formula & space group & system & method & result \\
\hline
monoclinic HfO2 & P21/c, #14 & palladium-for-hafnium substitution, total magnetization (μB): 0 for q = 0, 1 for q = -1 & DD-r2SCAN & generalised configuration coordinate offset ΔQ between the 0 and -1 charge states 2.21 amu^½ Å; max. atomic displacement, 0/-1 0.23 Å \\
GaN & - & nitrogen self-interstitial, total magnetization (μB): 2 for q = +1, 1 for q = 0 & DFT (r2SCAN) & generalised configuration coordinate offset ΔQ between the +1 and 0 charge states 2.57 amu^½ Å; max. atomic displacement, +1/0 0.34 Å \\